Simulation summary

According to r2SCAN+rVV10, Li2Mn3Zn2As4 in I-42m has a magnetic moment of 0.00 μB per atom. At the r2SCAN level, NaKSO4 in P3m1 shows a magnetic moment of 0.00 μB per atom. At the r2SCANh level, LiBO2 in C2 shows a magnetic moment of 0.00 μB per atom. According to PBE, Ce3Co3As4 in I-43d has a magnetic moment of 0.19 μB per atom. According to r2SCAN, PtK2Sb2 in Cmcm has a magnetic moment of 0.00 μB per atom. At the PBE level, Rh4Mn3LaO12 in Im-3 shows a magnetic moment of 0.00 μB per atom. According to PBE, Zr3Sc4As3 in P6_3mc has a magnetic moment of 0.00 μB per atom. According to r2SCAN+rVV10, Nb3Cs2O5F7 in C2/c has a magnetic moment of 0.00 μB per atom.